Calculated properties

PBE+D3(BJ) run on Ga2 In2 S1 Se3 in P3m1 finished: Voigt–Reuss–Hill shear modulus = 16.08 GPa, VRH-averaged elastic modulus E = 40.73 GPa, single-crystal elastic constant C11 = 76.26 GPa, single-crystal elastic constant C12 = 22.86 GPa
PBEsol run on WS2 in P63/mmc, sheet, 3 layers finished: directionally averaged hole effective mass (harmonic mean) = 0.690 m₀